First-principles data

harmonic transition-state theory on rev-vdW-DF2 gives the loss of one H atom from adsorbed HCOOH to the Mo(110) surface, leaving HCOO* and H*, at a N(CH3)2 precoverage of 4.5 per nm² (in-plane cell area 1.12 nm²) (remark: this method missed its lab check on clean surfaces' barriers; the barrier may be too high, as the path starts above the reactants' lowest state; the layer rearranges into a higher form than its reference, and a lower one may exist; any barrier to entering the layer is left out) a log10 of the reaction probability per collision from the gas (300 °C, if the layer doesn't block it) of 0.0.

harmonic transition-state theory on rev-vdW-DF2 predicts that the reaction NiCp2* → Ni(Cp)* + (Cp)* on Ni/Si-terminated NiSi(111) precovered with 3.9 I per nm² (in-plane cell area 1.54 nm²) (remark: this method missed its lab check on clean surfaces' barriers; the layer rearranges into a higher form than its reference, and a lower one may exist; any barrier to entering the layer is left out; DFT didn't follow the whole path; may be too fast, as any rise to the separated fragments isn't counted) has a log10 of the reaction probability per collision from the gas (300 °C, if the layer doesn't block it) of -4.3.